First-principles data

Compound  System  Theory  Remark  Result
rearranged form of amorphous Al2O3 with OH, after replacing 3.6 OH per nm² by Cl  reaction OH(surface) + 1/2 Cl2(g) → Cl(surface) + 1/2 O2(g) + 1/2 H2(g), 1.11 nm² cell  rev-vdW-DF2//r2SCAN+rVV10  not checked against measurements; a rebuilt layer, which a real surface needn't reach; one patch of a glass that a learned potential made  mean reaction energy (from zero up to this coverage) 1.48 eV
H-passivated Ge(100)-(2×1), one H per dimer atom, with 12.5 O per nm² adsorbed  reaction H2O(g) → O(surface) + H2(g), A = 1.28 nm² per surface cell  HSE06//r2SCAN+rVV10  r2SCAN+rVV10 missed its lab check on metals; a rebuilt layer, which a real surface needn't reach  mean reaction energy (from zero up to this coverage) 0.00 eV
N-covered InP(110) at a coverage of 1.4 N atoms/nm², starting from the clean surface  reaction N(g) → N(surface), A = 1.47 nm² per surface cell  HSE06//r2SCAN+rVV10  r2SCAN+rVV10 missed its lab check on metals; a rebuilt layer, which a real surface needn't reach; this coverage is unstable against its neighbours, or a lower structure was missed  mean reaction energy (from zero up to this coverage) -4.06 eV
O-adsorbed Ag(100) (θ = 3.0 O/nm², initially adsorbate-free surface)  reaction 1/2 O2(g) → O(surface), A = 1.33 nm² per surface cell  RPBE//r2SCAN+rVV10  r2SCAN+rVV10 missed its lab check  mean reaction energy (from zero up to this coverage) -0.35 eV; mean reaction energy (from 0.8 per nm² up to this coverage) -0.37 eV